Simulation summary

With DFT-LDA, we obtain for Sc₄YN₅ (space group Immm, #71) a ΔE_f of -2.24 eV atom⁻¹.

With GGA-PBEsol, we obtain for Rh₃Sn (space group Pm3̄m, #221) a ΔE_f of -0.25 eV atom⁻¹.

With PBEsol+D3(BJ), we obtain for ordered In₀.₂₅Al₀.₇₅P₀.₂₅Sb₀.₇₅ (space group R3m, #160) a ΔE_f of -0.07 eV atom⁻¹.

With PET-MAD-S 1.6 (machine-learned potential), we obtain for Ir7Cd (space group Fm-3m) a ΔE_f of 0.14 eV atom⁻¹.

With rVV10, we obtain for Pd₃SeS₅ (space group P3m1, #156) a ΔE_f of -0.30 eV atom⁻¹.

Calculations on ZrAl₂Ge (space group I4/mmm, #139) with DFT-LDA yield a ΔE_f of -0.52 eV atom⁻¹.

Calculations on MoVC (space group Cmmm, #65) with AM05 (remark: doubtful: it includes the strain energy of another functional's geometry) yield a ΔE_f of -0.28 eV atom⁻¹.

Calculations on Ga3N2P (space group P31m) with GGA-PBEsol yield a ΔE_f of -0.33 eV atom⁻¹.

With rev-vdW-DF2, we obtain for BaAg₂SiS₃Se (space group P1, #1) (remark: doubtful: it includes the strain energy of another functional's geometry) a ΔE_f of -0.96 eV atom⁻¹.

With DFT-LDA, we obtain for MgIrSb (space group F-43m) a ΔE_f of -0.40 eV atom⁻¹.

With PET-OMat-S (machine-learned potential), we obtain for ordered CsNaS₀.₅Te₀.₅ (space group P4mm, #99) a ΔE_f of -1.04 eV atom⁻¹.

Calculations on Ba2SrNb2O8 (space group R-3m) with WC (remark: doubtful: it includes the strain energy of another functional's geometry) yield a ΔE_f of -2.94 eV atom⁻¹.

Calculations on ordered Ga₀.₃₇₅Al₀.₆₂₅As₀.₅P₀.₅ (space group R3m, #160) with r2SCAN+D3(BJ) (remark: doubtful: it includes the strain energy of another functional's geometry) yield a ΔE_f of -0.59 eV atom⁻¹.

With PET-OMat-S+D3(BJ) (machine-learned potential), we obtain for In₃Ga₄Sb₇ (space group R3m, #160) a ΔE_f of -0.04 eV atom⁻¹.

Calculations on Ag₂CuAsO₄ (space group P1, #1) with HSE (remark: doubtful: it includes the strain energy of another functional's geometry) yield a ΔE_f of -0.68 eV atom⁻¹.

Calculations on ordered In₀.₈Al₀.₂P₀.₈As₀.₂ (space group I4̄m2, #119) with HSE yield a ΔE_f of -0.40 eV atom⁻¹.

With TPSS, we obtain for Mg2AuNi (space group P4/mmm) a ΔE_f of -0.30 eV atom⁻¹.

With BEEF-vdW, we obtain for La₄CuGa (space group P4/mmm, #123) a ΔE_f of -0.23 eV atom⁻¹.

Calculations on CdIn₂SiAs₄ (space group I4̄2m, #121) with optB88-vdW (remark: doubtful: it includes the strain energy of another functional's geometry) yield a ΔE_f of -0.14 eV atom⁻¹.

Calculations on ordered Bi₂S₁.₅Se₀.₅Te (space group R3m, #160) with r2SCAN+D3(BJ) yield a ΔE_f of -0.38 eV atom⁻¹.

With HSE, we obtain for strontium zinc oxide (space group R3̄m, #166) a ΔE_f of -2.06 eV atom⁻¹.

With PET-OMat-S (machine-learned potential), we obtain for Ta3NbRh4 (space group I4/mmm) a ΔE_f of -0.45 eV atom⁻¹.

With MS-PBEl, we obtain for Mg₂Lu₃In (space group P3̄m1, #164) a ΔE_f of -0.22 eV atom⁻¹.

Calculations on CrFe4Pd (space group F-43m) with MACE-MPA-0 (machine-learned potential) yield a ΔE_f of 0.06 eV atom⁻¹.